The reaction [CHO2]* + HfCl4 → Cl* + [CHO2]HfCl3* at a full inhibitor layer of HCOOH (bound by HCOOH → CHO2* + ½ H2; 7.6 per nm²), less one molecule per cell, on clean Ru(0001) surface (surface cell area 1.57 nm²) was studied in r2SCAN+rVV10, where its Bader net atomic charge of the reacting Ru at the saddle point equals 0.19 e, its Bader net atomic charge of the reacting O at the saddle point equals -1.26 e, its Bader net atomic charge of the reacting Hf at the saddle point equals 2.60 e and its Bader net atomic charge of the reacting Cl at the saddle point equals -0.46 e.